According to G0W0@ωB97X-D3(BJ)//ωB97X-D3(BJ), gaseous Cu(dmap)2 (name: bis(1-dimethylamino-2-propoxo)copper) (remark: not checked against measurements) has a binding energy of occupied level 37, counted from the highest, with levels of like energy grouped of 14.3 eV, a binding energy of occupied level 38, counted from the highest, with levels of like energy grouped of 14.9 eV, a binding energy of occupied level 39, counted from the highest, with levels of like energy grouped of 15.2 eV, a binding energy of occupied level 40, counted from the highest, with levels of like energy grouped of 15.3 eV, a binding energy of occupied level 41, counted from the highest, with levels of like energy grouped of 15.8 eV and a binding energy of occupied level 42, counted from the highest, with levels of like energy grouped of 15.9 eV.